{"compound": "Bi15Sc16HfS48", "space_group": "R3", "method": "r2SCAN", "calculated bandgap energy [eV]": 0.20}
{"compound": "alpha-KHF2", "method": "DD-r²SCANH", "calculated bandgap energy [eV]": 13.57}
{"compound": "Ba2Ge5Si3O18", "space_group": "P-6", "method": "HSE06", "HSE06 bulk modulus [GPa]": 123, "HSE06 shear modulus G [GPa]": 61, "elastic modulus E at the HSE06 level [GPa]": 157}
{"compound": "CaAl2Si2-type BaCd2As2", "system": "(10-11) surface", "method": "r²SCAN+rVV10", "surface energy [J m-2]": 0.53}
{"compound": "Zr5CN4", "space_group": "R-3m", "method": "PBEsol", "shear modulus μ [GPa]": 166, "modulus of elasticity [GPa]": 410}
{"compound": "Ta6C3N", "space_group": "R3", "method": "r2SCAN", "ρ [g/cm3]": 14.91, "ΔE vs. competing phases [meV atom⁻¹]": 75, "cohesive energy [eV/atom]": 8.25, "N(EF) [per eV per atom]": 0.45}
{"compound": "Ti5FeSb2", "space_group": "I4/mcm", "system": "(100) surface", "method": "r2SCAN", "surface energy [J m-2]": 1.22}
{"compound": "Ba2AlGe2", "space_group": "Ibam", "method": "r2SCAN", "formation energy [eV/atom]": -0.59}